First-principles data

According to DFT-r2SCAN, the Mössbauer hyperfine parameters of 193Ir in BaIrAgIn2 in P4/mmm, No. 123 has an isomer shift at Ir nuclei with respect to a metallic Ir absorber of -0.19 mm/s.